Computed values

1. (0 1 0) orthorhombic titanium monosilicide surface in Cmcm, 9.3 Å thick layer: r2SCAN surface energy 2.0 J m⁻²
2. Ba5Bi2P in P-1, Se substituting for P, 1 in 4: HSEsol DOS within ~0.4 eV of E$_F$ 0.533 states/eV per atom